Simulation summary

At the PET-OMat-S (machine-learned potential) level, Rb4Ag2As2SeS7 (P1) (far pair) shows an E(pair) − E(isolated defects) of -0.013 eV.
According to r²SCAN0, Be6Cd2Zn4Te11Br (Cm) (middle pair) (remark: doubtful: it includes the strain energy of another functional's geometry) has an E(pair) − E(isolated defects) of -1.739 eV.